First-principles data

Compound  Symmetry  Case  Theory  Remark  Result
La₂MgO₄  #139  (101) slab, MgO-terminated, with O beneath, from the bulk band edges  r²SCAN  -  EA 2.40 eV
GaSb0.622P0.378  F-43m  random alloy  r2SCAN+rVV10  -  average Ga–Sb bond length 2.62 Å; average Ga–P bond length 2.41 Å
YCu₆O₈  #225  -  r²SCAN  -  magnetization M 0.06 μB/atom
Cu2Al2SeS3  C2  Cr on Cu's site  r2SCAN with HSE06 band edges  -  (1+/0) level relative to the valence band maximum 1.08 eV; donor ionization energy (1+/0) 1.77 eV; acceptor ionization energy (0/1-) 2.76 eV; (0/1-) level's depth below the conduction band minimum 0.09 eV
Lu₃AlO₆  #148  (213̄4) slab, LuO-terminated, with LuO₂ beneath, from the bulk band edges  HSE  -  ionization potential (IP) 6.33 eV
Cu₂HgGeTeS₃  #8  (110) slab, terminated by half a plane of Hg, with S beneath, from the bulk band edges  r²SCAN  -  ionization potential (IP) 5.11 eV
full-Heusler LiRhGa₂  -  (111) slab, Li-terminated, with Ga beneath and, on the other side, Ga-terminated, with Rh beneath  r²SCAN  -  γ_avg 1.00 J m-2; tensile surface stress averaged over both faces and all in-plane directions 1.8 N/m
Zn₃BeTe₄  #215  (210) slab, terminated by half a plane of Zn, with Te, Zn (out of ZnBe) and Te beneath, from the bulk band edges  r2SCAN+rVV10  -  ionization potential (IP) 5.01 eV
Li₂₃Sr₆  #225  (111) slab, Li-terminated, with 3 Li beneath and, on the other side, terminated by 3 Li, with 3 Sr beneath  r²SCAN  -  γ_avg 0.47 J m-2; tensile surface stress averaged over both faces and all in-plane directions 0.3 N/m
Ga₂CrVO₆  #146  (112̄0) slab, O-terminated, with 2 O beneath, from the bulk band edges  r2SCAN+U  -  EA 4.42 eV
Pt₂B  #58  (010) slab, Pt-terminated, with B beneath  r²SCAN  -  out-of-plane displacement of outer platinum atoms (positive away from the slab centre) -0.13 Å
Ti₂Ru₃As₂  #160  (101̄1) slab, As-terminated, with Ru, Ti, Ru, As and Ru beneath  r²SCAN  -  electron work function 4.38 eV
MnVBr₄  #10  -  r2SCAN+U+rVV10  -  E_form -1.23 eV/atom
2H-moly disulfide  -  (O_{S} + Ta_{Mo}) complex  HSE  shallow levels aren't counted  only thermodynamically stable charge state -1 e
tantalum monohydride (TaH)  #66  (110) slab, terminated by half a plane of TaH₂, with Ta beneath  r²SCAN  -  out-of-plane displacement of outer hydrogen atoms (positive away from the slab centre) 0.17 Å; out-of-plane displacement of outer tantalum atoms (positive away from the slab centre) -0.32 Å
InSb₂S₄F  #12  (201̄) slab, S-terminated, with Sb beneath, from the bulk band edges  HSE  -  ionization potential (IP) 5.65 eV